First-principles data

lithium hexafluorophosphate (LiPF6) (R-3), arsenic atom occupying a phosphorus lattice site (AsP), site fraction 1/4
functional: PET-MAD-S 1.6 (machine-learned potential)
substitution energy: 3.01 eV